Computed values

compound & symmetry & functional & bulk modulus [GPa] \\
\hline
RbAuI3 & C2/m & r²SCAN+rVV10 & 15 \\